## Au2MgF8 [I-4]
HSE06 hybrid DFT results
computed least direct gap: 4.41 eV
computed band gap with spin-orbit coupling: 4.29 eV
computed least direct gap with spin-orbit coupling: 4.32 eV

## Sn2AuTe [R-3m]
r2SCAN+rVV10 results
volume: 26.2 Å³/atom

## Ga3Pd4CaSr2 [P-4m2]
r2SCAN meta-GGA results
remark: metallic, and in good metals electrons carry most of the heat
bulk over shear modulus: 3.82
longitudinal sound speed: 3.79 km/s
transverse sound speed: 1.67 km/s
mean sound speed: 1.88 km/s
Debye temperature: 202 K
minimum lattice thermal conductivity: 0.51 W/(m K)

## LaPdCu4 [P-6m2]
r2SCAN meta-GGA results
electrons per atom (filled shells, La 5d): 2.3
band centre from the Fermi level (filled shells, La 5d): -2.96 eV
electrons per atom (filled shells, La 4f): 0.2
band centre from the Fermi level (filled shells, La 4f): -2.70 eV
electrons per atom (filled shells, Pd 4d): 9.3
band centre from the Fermi level (filled shells, Pd 4d): -3.51 eV

## Ta8Sr24O43 [P1]
r2SCAN meta-GGA results
mean Bader basin volume (Sr): 17.4 Å³
mean Bader basin volume (Ta): 11.5 Å³
mean Bader basin volume (O): 15.9 Å³

## ordered InI0.75Cl0.25 [Cmmm]
r2SCAN+rVV10 results
electron density of states mass: 0.35 m_e
effective density of conduction states at 300 K: 5.1e+18 per cm³
distance to the next conduction band: 0.24 eV
hole mass: 0.24 m_e
hole density of states mass: 0.24 m_e
effective density of valence states at 300 K: 3e+18 per cm³

## CoSc6Br10 [P-1]
r2SCAN+rVV10 results
mean Bader charge (Co): -2.53 e
mean Bader charge (Sc): 1.63 e
mean Bader charge (Br): -0.72 e

## Ta3Mo8 [C2/m]
r2SCAN meta-GGA results
resistivity times mean free path along worst axis: 10.0 ×10⁻¹⁶ Ω m²

## RbK2Mg2F7 [I4/mmm]
r2SCAN meta-GGA results
electron density of states mass: 0.61 m_e
effective density of conduction states at 300 K: 1.2e+19 per cm³
distance to the next conduction band: 1.68 eV
hole mass: 9.0 m_e
hole density of states mass: 10 m_e
effective density of valence states at 300 K: 8.2e+20 per cm³

## Sn2Rb2O3 [R-3m]
r2SCAN meta-GGA results
bulk over shear modulus: 1.31
longitudinal sound speed: 3.59 km/s
transverse sound speed: 2.21 km/s
mean sound speed: 2.44 km/s
Debye temperature: 254 K
minimum lattice thermal conductivity: 0.55 W/(m K)

## CuSi [Immm]
r2SCAN meta-GGA results
states at the Fermi level per eV per atom of its element (Cu 3d): 0.082
states at the Fermi level per eV per atom of its element (Si 3p): 0.24

## K2Te3 [Pnma]
r2SCAN+rVV10 results
distance to the next valence band: 0.00 eV